First-principles data

We ran DFT-PBEsol on lithium aluminium hydride (P-43m, No. 215) (+0.75% biaxial strain in the (110) plane) and found that its static k value is 12.
When ordered Sn0.5Si0.5O2 (F-43m, No. 216) (on the lattice of TiSiO4) is calculated with DFT-PBEsol, the static k value is 5.
When ordered Mg0.5Zn0.5O (P3m1, No. 156) is calculated with DFT-PBEsol, the static k value is 8.
We ran DFT-PBE on Y2ScInN4 (C2/m) (+2% biaxial strain in the (100) plane, other dimensions held) and found that its static k value is 78.
When cesium silver antimony chloride double perovskite (Fm-3m, No. 225) is calculated with DFT-PBEsol, the static k value is 13.
When B2 potassium bromide is calculated with DFT-PBEsol, the static k value is 9. Experimentally, KBr (phase not stated) has a static permittivity of 4.9 (single crystal, 298 K, 1 kHz to 10 GHz).
We ran DFT-PBE on strontium magnesium tungstate (I4/m, No. 87) (-3.6% biaxial strain in the (001) plane) and found that its static k value is 21.
When HfSnS2Se2 (P3m1, No. 156) (+1.5% biaxial strain in the (0001) plane) is calculated with PBE+D3(BJ) (remark: doubtful), the static k value is 26.